Computed values

According to r2SCAN+rVV10//rev-vdW-DF2, dissociation of adsorbed Ir(PF3) into adsorbed Ir and adsorbed PF3 on Si-terminated IrSi(011) (axes b < a < c) precovered with 16.5 Si atoms/nm² (surface cell area 1.57 nm²) (remark: the same calculation in rev-vdW-DF2 missed its lab check on clean surfaces' barriers; the surface itself rearranges; only an estimate, as no saddle converged) has a reverse activation barrier from the separately adsorbed products of 0.37 eV.